| crystal | space group | method | crystal density [g/cm³] | energy above the convex hull of competing phases [meV atom⁻¹] | cohesion energy [eV/atom] | density of states at the Fermi energy [per eV per atom] |
|---|---|---|---|---|---|---|
| BiSc2Te2 | R-3m | DFT (r2SCAN) | 5.92 | 155 | 4.01 | 0.29 |